| compound | space group | system | method | total spin population on the Hf atoms [electrons] | total spin population on the O atoms [electrons] |
|---|---|---|---|---|---|
| monoclinic HfO2 | P21/c, monoclinic | oxygen vacancy, defect charge +1, S = 1/2, O position (3 × Hf, d_avg = 2.08 Å), ~C1 point symmetry | r2SCAN on HSE06 geometries | 0.65 | 0.35 |